Calculated properties

We ran r2SCAN+D3(BJ) on Cu2SiGeO6 in Pmm2 (remark: doubtful: the cells may be in different spin or electronic states, so their differences needn't come from the stated change) and found that its energy of mixing from CuSiO3 and CuGeO3 in the Pmma structure is 78.15 meV/atom.